the reaction (MeCp)* + O* → cyclo[C(CH2)CHCHCHCH]* + OH* on Ru(0001) was studied in RPBE//rev-vdW-DF2 (remark: not checked against measurements), where its ΔE<sub>rxn</sub> (species adsorbed separately) equals 0.25 eV.